First-principles data

According to r2SCAN, Mg2Ge3ZnS6 [P2/m] (on the lattice of Mg2Cd3ZnS6) has an average nearest-neighbor distance of 2.662 angstrom and an average Ge-site bond length (6 nearest neighbors) of 2.681 angstrom.
According to r2SCAN, Zn₂In₂GaGe [P1] (+1.6% biaxial strain in the (001) plane, other dimensions held) has an average nearest-neighbor distance of 2.712 angstrom, a shortest Ga nearest-neighbour distance of 2.696 angstrom and a first-shell Ga bond distance (max.) of 2.783 angstrom.